{"compound": "cubic MgWFe₄ intermetallic", "space_group": "F4̄3m", "method": "DFT-r2SCAN", "magnetic moment [Bohr magnetons per atom]": 1.3}
{"compound": "trigonal CaRhRuO₆ (calcium rhodium ruthenium oxide)", "space_group": "P3̄1c", "method": "DFT-r2SCAN", "atomic volume [Å^3/atom]": 13}
{"compound": "orthorhombic YSnBi intermetallic", "space_group": "Cmcm", "method": "r2SCAN+rVV10", "width of the hyperbolic region [eV]": 0.00, "mean imaginary part of the interband dielectric function from 800 to 2500 nm": 30}
{"compound": "orthorhombic Sc₄RhAu₃ intermetallic", "space_group": "Pmmm", "method": "DFT-r2SCAN", "electronic density of states N(EF) with SO coupling [per eV per atom]": 0.68}
{"compound": "orthorhombic La₂Pt₃Ga₂ intermetallic", "space_group": "Cmcm", "method": "DFT-r2SCAN", "number of 5d electrons per lanthanum atom in filled states": 2.0, "DOS-weighted average of E − EF over occupied La 5d states [eV]": -3.13, "number of 4f electrons per lanthanum atom in filled states": 0.2, "DOS-weighted average of E − EF over occupied La 4f states [eV]": -2.40, "number of 5d electrons per platinum atom in filled states": 8.9, "DOS-weighted average of E − EF over occupied Pt 5d states [eV]": -3.47}
{"compound": "Ag2ZrSe2S", "space_group": "C2/m", "method": "DFT-r2SCAN", "enthalpy of formation [eV atom⁻¹]": -0.8}
{"compound": "monoclinic Mn₃Sn(PO₄)₄", "space_group": "Pm", "method": "r2SCAN+U", "electron effective mass m* [m₀]": 2.90}
{"compound": "Sr2PdZn3Sn4", "space_group": "P-4m2", "method": "DFT-r2SCAN", "mean imaginary part of the interband dielectric function from 800 to 2500 nm": 27}